DFT results

Q: What does DD-PBE0 give for Ba3SrPb2O8 [Amm2]?
A: The theoretical energy gap is 2.9 eV.

Task: estimate the optB88-vdW result for WTiS2Se2 [P-6m2, no. 187] (+2.4% biaxial strain in the (0001) plane, other dimensions held) (remark: doubtful: the average over energy may be far from the value at the Fermi level itself, and can even change the other way).
Answer: near-Fermi-level density of states (DOS, window half-width ≈ 0.2 eV) 0.499 states/eV per atom

Q: What does r2SCAN+rVV10 give for C6H4BCl3N2Se [C2/m, no. 12] (at 6 GPa)?
A: The effective mass of electrons is 2.28 mₑ.

Q: What does HSE give for Nb3Ni2 [P6_3/mmc, no. 194]?
A: The formation energy is 0.3 eV/atom.